DFT results

## GdTeF (P4/nmm)
SevenNet-l3i5+D3(BJ) (machine-learned potential) results
volume per atom: 21.2 Å³ per atom

## Sn2GeSi5 (Pmm2)
PET-OMat-S (machine-learned potential) results
arithmetic mean of the Voigt and Reuss shear moduli: 42.35 GPa
E_Hill: 104.6 GPa
νH: 0.235
Vickers hardness predicted by an empirical model: 6.395 GPa
polycrystalline longitudinal elastic wave velocity vl: 5.628 km s⁻¹
polycrystalline shear wave velocity: 3.312 km s⁻¹

## Al4PSb3 (I-42m)
HSE06 results
volume per atom: 26.8 Å³ per atom

## In4SbP3 (P-43m)
r2SCAN results
E_f: -0.30 eV per atom

## GaScInN3 (P2/m)
MACE-MPA-0 (machine-learned potential) results
E_f: -0.51 eV per atom

## WPtCu (P4/nmm)
WC results
density of electronic states g(E) within roughly 0.2 eV on either side of the Fermi level: 0.482 states/eV per atom

## GaAl4BAs6 (Cm)
PBEsol results
directional harmonic mean hole mass ⟨1/mh*⟩⁻¹: 0.205 m₀
arithmetic mean of the Voigt and Reuss shear moduli: 43.25 GPa
E_Hill: 109.3 GPa
νH: 0.263
Vickers hardness predicted by an empirical model: 6.531 GPa

## Ti2GaS (titanium gallium sulfide) (R3m)
HSE06 results
volume per atom: 15.9 Å³ per atom